DFT results

| crystal | space group | system | method | remark | substitution energy E<sub>sub</sub> [eV] |
|---|---|---|---|---|---|
| BaZnSn<sub>2</sub> | #15 | gold-on-zinc substitution, substitution level 1/8 | DFT (PBEsol) | - | -0.60 |
| SrCu<sub>2</sub>O<sub>3</sub> | #65 | calcium-on-copper substitution, substitution level 1/12 | r2SCAN+rVV10 | - | -3.80 |
| Mo<sub>4</sub>InGeC<sub>2</sub> | #187 | nitrogen-on-carbon substitution, substitution level 1/8 | MS2 | doubtful: it includes the strain energy of another functional's geometry | -0.02 |
| Y<sub>3</sub>AlC<sub>3</sub> | #51 | tin-on-aluminum substitution, substitution level 1/4 | SOGGA | doubtful: it includes the strain energy of another functional's geometry | -0.45 |
| CsLiTlBi | #160 | antimony-on-bismuth substitution, substitution level 1/8 | MACE-MPA-0 (machine-learned potential) | - | -0.16 |
| MgSn<sub>3</sub> | #139 | bismuth-on-tin substitution (site 2 of 2), substitution level 1/24 | DFT (LDA) | doubtful: it includes the strain energy of another functional's geometry | 0.05 |
| ZrSnPt3Se10 | P3m1 | Bi substituting for Se (site 7 of 10), 1 in 30 | vdW-DF2 | - | 0.35 |
| hexagonal-diamond Ge | - | copper at a substitutional site, substitution level 1/48 | PET-OMat-S (machine-learned potential) | - | 1.40 |
| Ni<sub>2</sub>CuIn<sub>2</sub> | #164 | manganese-on-copper substitution, substitution level 1/6 | DFT (r2SCAN) | - | -0.59 |
| NbMoCN | #187 | titanium-on-molybdenum substitution, substitution level 1/8 | PET-OMat-S (machine-learned potential) | - | -1.62 |
| 1T-TiTe<sub>2</sub> | - | vanadium-on-titanium substitution, substitution level 1/9 | mBEEF | doubtful: it includes the strain energy of another functional's geometry | 0.92 |
| BiTeSe<sub>4</sub> | #2 | tin-on-bismuth substitution, substitution level 1/6 | rVV10 | - | -0.46 |
| Ag<sub>3</sub>VS<sub>3</sub>Se | #160 | cadmium-on-silver substitution, substitution level 1/12 | GAM | doubtful: it includes the strain energy of another functional's geometry | -0.46 |
| Ca<sub>2</sub>SnO<sub>4</sub> | #55 | zirconium-on-calcium substitution, substitution level 1/8 | DFT (r2SCAN) | - | 1.30 |
| Co<sub>4</sub>Al<sub>3</sub>Ge | #47 | manganese-on-cobalt substitution (next to 8 Al), substitution level 1/16 | MACE-MPA-0 (machine-learned potential) | - | 0.72 |
| Sc3SnCN | P-3m1 | S substituting for N, 1 in 6 | DFT (PBEsol) | - | 0.65 |
| L10 AuCu | #123 | cobalt-on-copper substitution, substitution level 1/16 | optB88-vdW | doubtful: it includes the strain energy of another functional's geometry | 0.85 |
| Zn<sub>3</sub>Mo<sub>2</sub>O<sub>9</sub> | #11 | germanium-on-zinc substitution (site 2 of 3), substitution level 1/6 | DFT (r2SCAN) | - | 2.10 |
| In<sub>3</sub>Se<sub>4</sub> | #166 | lutetium-on-indium substitution (6-fold site), substitution level 1/12 | SevenNet-l3i5 (machine-learned potential) | doubtful: it includes the strain energy of another functional's geometry | -3.09 |
| Ta5NbRh2 | P-4m2 | W substituting for Nb, 1 in 4 | AM05 | doubtful: it includes the strain energy of another functional's geometry | 0.45 |
| Ca<sub>4</sub>MgAg | #123 | cadmium-on-silver substitution, substitution level 1/4 | mBEEF | - | -0.04 |
| Li<sub>2</sub>O | #136 | phosphorus-on-oxygen substitution, substitution level 1/8 | MACE-MPA-0 (machine-learned potential) | - | 5.76 |
| Cu2OCl2 | Fddd | N substituting for O, 1 in 6 | DFT (PBEsol) | - | 2.61 |
| In<sub>4</sub>TeSe<sub>2</sub>S | #6 | lead-on-indium substitution (site 4 of 8), substitution level 1/16 | PET-OMat-S+D3(BJ) (machine-learned potential) | - | 1.07 |
| ScZr5N6 | C2/m | O substituting for N (site 1 of 2), 1 in 18 | DFT (PBEsol) | - | -1.54 |
| FeCo<sub>3</sub>B<sub>4</sub> | #6 | manganese-on-cobalt substitution (site 1 of 3), substitution level 1/12 | SevenNet-l3i5 (machine-learned potential) | - | 0.05 |
| Ga4AlSb5 | F222 | Si substituting for Sb (site 3 of 3), 1 in 15 | DFT (PBEsol) | - | 0.41 |
| L12 Ni3Fe | Pm-3m | Na substituting for Ni, 1 in 24 | DFT (LDA) | doubtful: it includes the strain energy of another functional's geometry | 2.83 |
| Sr<sub>3</sub>NBi | #194 | oxygen-on-nitrogen substitution, substitution level 1/6 | DFT (PBEsol) | doubtful | -3.34 |
| ScNi4Ga | F-43m | Au substituting for Ni, 1 in 16 | vdW-DF-cx | doubtful: it includes the strain energy of another functional's geometry | 0.49 |
| La<sub>2</sub>Ir<sub>3</sub>AgSb<sub>4</sub> | #21 | tin-on-antimony substitution (site 3 of 3), substitution level 1/12 | DFT (PBEsol) | - | 0.23 |
| KVCl<sub>6</sub> | #216 | tungsten-on-vanadium substitution, substitution level 1/4 | r2SCAN+rVV10 | doubtful | 0.41 |